First-principles data

PaHTeBr [No. 160] by r²SCAN+rVV10 → magnetization 0.12 T, P(E_F) 100 %
HfMnIr2 [Fm-3m] by DFT-r2SCAN → magnetization 0.92 T, P(E_F) 78 %
La5Au2Ga [No. 140] by DFT-r2SCAN → magnetization 0.047 T, P(E_F) 8 %
Y2PtSn2 [No. 12] by DFT-r2SCAN → magnetization 0.027 T, P(E_F) 25 %
Rb2NaVF6 [No. 166] by r²SCAN+U → magnetization 0.15 T
Sr2CuF8 [No. 12] by DFT-r2SCAN → magnetization 0.083 T, P(E_F) -100 %
CeAm2O4 [No. 55] by r²SCAN+U → magnetization 1.45 T, P(E_F) 100 %
TaFe9Al2 [No. 123] by DFT-r2SCAN → magnetization 1.54 T, P(E_F) -30 %